DFT results

- Ta2O5 (space group C2/m): PBEsol density 5.850 g/cm³, lattice constant b 6.727 Å, mean distance from the Ta site to its 5 nearest neighbours 1.929 Å [measured: Ta2O5 (α, orthorhombic (low)): density = 8.3 g/cm³]
- Ag3NbSeTe3 (space group R3m): r2SCAN0 calculated band gap 1.30 eV